Calculated properties

## Cs2PdBr4 (Cmce)
r²SCAN+rVV10 results
net magnetic moment: 0.00 μB per atom